Simulation summary

Compound, Symmetry, System, Functional, Remark, Result
rhombohedral MgB2ZrO6, "R-3, No. 148", -0.75% isotropic strain within the (0001) plane, GGA-PBE, -, "hole mass (harmonic mean over directions) 2.084 m_e; energy relative to the unstrained cell 1.122 meV/atom; mean in-plane stress, positive in tension -2.361 GPa"
tetragonal Cs2BrI, "P4/mmm, No. 123", -, BLYP, doubtful, hole mass (harmonic mean over directions) 1.436 m_e
tetragonal InSc2AlN4, "P-4m2, No. 115", +0.75% isotropic strain within the (001) plane, GGA-PBEsol, doubtful, hole mass (harmonic mean over directions) 7.501 m_e
monoclinic CdZn3S4, "Cm, No. 8", at a pressure of 12 GPa, GGA-PBE, -, hole mass (harmonic mean over directions) 0.465 m_e
tetragonal Sr3Hf2SnO9, "P4/mmm, No. 123", +3.6% shear deformation between [110] and [001], r²SCAN, -, hole mass (harmonic mean over directions) 1.365 m_e
rhombohedral PbZn3S4, "R3m, No. 160", -, GGA-PBE, -, hole mass (harmonic mean over directions) 0.616 m_e
rhombohedral AuLi5Cl6, "R3, No. 146", "+2.4% strain along [0001], no Poisson relaxation", GGA-PBE, doubtful, hole mass (harmonic mean over directions) 3.819 m_e
hexagonal Mg4As2Se, "P-6m2, No. 187", -, rVV10, -, hole mass (harmonic mean over directions) 0.462 m_e
monoclinic LuTaO4, "Pc, No. 7", -, GGA-PBEsol, -, hole mass (harmonic mean over directions) 2.507 m_e
orthorhombic CdSnMg2O4, "Imm2, No. 44", -, GGA-PBEsol, -, hole mass (harmonic mean over directions) 0.442 m_e
orthorhombic MnNiF4, "Cmmm, No. 65", -, GGA-PBE, doubtful, hole mass (harmonic mean over directions) 3.063 m_e
defect chalcopyrite ZnGa2S4, -, +1% [100] uniaxial strain, GLLB-SC, -, hole mass (harmonic mean over directions) 0.509 m_e
Zr2HfGeO8, Cm, on the lattice of Zr2TiGeO8, BLYP, doubtful, hole mass (harmonic mean over directions) 5.309 m_e
GaAl2N3, P3m1, -, SCAN, -, hole mass (harmonic mean over directions) 0.717 m_e
monoclinic Sc2GaAl2N5, "C2/m, No. 12", -, GGA-PBE, -, hole mass (harmonic mean over directions) 0.479 m_e
Sc2Cd3SnO8, Cm, +3% uniaxial strain along [001], revTPSS, -, hole mass (harmonic mean over directions) 3.904 m_e
orthorhombic LiBiMoO6, "Imma, No. 74", -, GGA-PBEsol, -, hole mass (harmonic mean over directions) 3.672 m_e
Si3GeO8, R-3, +1.5% biaxial strain in the (0001) plane, GGA-PBEsol, -, "hole mass (harmonic mean over directions) 1.432 m_e; energy relative to the unstrained cell 5.051 meV/atom; mean in-plane stress, positive in tension 7.087 GPa"
monoclinic SnGe3SeTe3, "Cm, No. 8", "+2% (001) biaxial strain, out-of-plane dimension fixed", LDA, -, hole mass (harmonic mean over directions) 0.323 m_e
thortveitite-type In2Si2O7, -, -2.4% [100] uniaxial strain, GGA-PBEsol, doubtful, hole mass (harmonic mean over directions) 2.032 m_e
cubic perovskite LaAlO3, -, -, GGA-PBEsol, doubtful, hole mass (harmonic mean over directions) 0.891 m_e
trigonal InAl2BN4, "P3m1, No. 156", -, LDA, -, hole mass (harmonic mean over directions) 0.733 m_e
rhombohedral Li2TaNbO6, "R3, No. 146", -1% [0001] uniaxial strain, GLLB-SC, -, hole mass (harmonic mean over directions) 2.622 m_e
rhombohedral RbBe2BO3F2, "R32, No. 155", "-3% strain along [0001], no Poisson relaxation", LDA, -, hole mass (harmonic mean over directions) 2.537 m_e